DFT results

HSE06 run on AlNbO4 (C2/c), (010) surface, 15.1 Å film finished: surface energy per unit area = 1.5 J/m²
HISS run on ScZr2Zn5 (I4/mmm, #139), (100)-oriented surface, 11.1 Å film (remark: doubtful: it includes the strain energy of another functional's geometry) finished: surface energy per unit area = 1.7 J/m²
PET-OMat-S (machine-learned potential) run on B2NP (P-4m2, #115), (100)-oriented surface, 10.1 Å film finished: surface energy per unit area = 1.1 J/m²
HSE06 run on anti-B-sesquioxide-type magnesium nitride, (001)-oriented surface, 10.6 Å film (remark: doubtful: it includes the strain energy of another functional's geometry) finished: surface energy per unit area = 2.4 J/m²
r2SCAN run on WPtAu (P4/nmm, #129), (001)-oriented surface, 12.3 Å film finished: surface energy per unit area = 0.8 J/m²
HSE06 run on Mg2MnNi3 (P6_3/mmc, #194), (10-10)-oriented surface, 12.7 Å film (remark: doubtful: it includes the strain energy of another functional's geometry) finished: surface energy per unit area = 1.3 J/m²
r2SCAN run on chromium dinitride (CrN2) (P-6m2, #187), (11-20)-oriented surface, 5.4 Å film (remark: doubtful) finished: surface energy per unit area = 2.4 J/m²
PBEsol run on HfZrBi (Pnma), (001) surface, 14.2 Å film finished: surface energy per unit area = 1.5 J/m²
PET-OMat-S+D3(BJ) (machine-learned potential) run on ordered Mg0.4Cd0.6Se0.4Te0.6 (I-4m2, #119), (100)-oriented surface, 4.5 Å film finished: surface energy per unit area = 0.4 J/m²
PBEsol run on ThPtIn (P-62m), (10-10) surface, 19.5 Å film finished: surface energy per unit area = 1.6 J/m²
r2SCAN+rVV10 run on LaNiGe2 (Pnma), (001) surface, 15.7 Å film finished: surface energy per unit area = 1.4 J/m²
PBEsol run on Pd8As2P (C2/m, #12), (100)-oriented surface, 20.2 Å film finished: surface energy per unit area = 1.2 J/m²
MACE-MPA-0 (machine-learned potential) run on SrCaAuAg (F-43m), (110) surface, 7.9 Å film finished: surface energy per unit area = 0.5 J/m²
SevenNet-l3i5 (machine-learned potential) run on La2AgF8 (C2/m), (010) surface, 11.3 Å film finished: surface energy per unit area = 0.4 J/m²
PET-OMat-S (machine-learned potential) run on Ba4Mg5Y (P4/mmm, #123), (110)-oriented surface, 5.8 Å film finished: surface energy per unit area = 0.4 J/m²
mBEEF run on ordered Hg0.2Zn0.8S0.4Te0.6 (R3m, #160), (11-20)-oriented surface, 8.3 Å film (remark: doubtful: it includes the strain energy of another functional's geometry) finished: surface energy per unit area = 0.1 J/m²